Formula  Case  Functional  Remark  Ground-state QTAIM charge of I [e]  Bader charge of I with the core hole (hole charge included) [e]  Core-hole-induced increase in the adsorbate's Bader electron count (overestimates CT)  Initial-state I 3d5/2 CLS range over like atoms (max − min) [eV]
clean C54-TiSi2(001)  I atom (bonded to Ti, and to Ti of the surface; one of 4 alike) of intact adsorbed TiI4, coverage 0.64 × 10¹⁴ cm⁻²  r2SCAN on r2SCAN+rVV10 geometries  the thin slab distorts; the surface is metastable, as it has a lower form; partly dissociated, with a bond stretched by over 18%  -0.56  -0.03  0.60  0.19